amorphous Si3N4 with 4.3 NH2 and 4.3 NH per nm², reaction Ru(tmm)(CO)3 → Ru(tmm)(CO)2* + CO (Ru(tmm)(CO)3 = tricarbonyl(trimethylenemethane)ruthenium) at a full inhibitor layer of CF3COOH (bound by CF3COOH + NH2* → C2O2F3* + NH3; 3.4 per nm²), 1.16 nm² cell, gas at 10 Pa
functional: transition-state theory on r2SCAN+rVV10
remark: not checked against measurements; its edge-sharing tetrahedra may be unusually reactive; one patch of a glass that a learned potential made; the slab has a lower form; with estimated vibrations
common logarithm of the net per-site reaction rate in s⁻¹ at 150 °C, competition from other reactions ignored: -20.2
common logarithm of the net per-site reaction rate in s⁻¹ at 250 °C, competition from other reactions ignored: -16.3
common logarithm of the net per-site reaction rate in s⁻¹ at 350 °C, competition from other reactions ignored: -13.7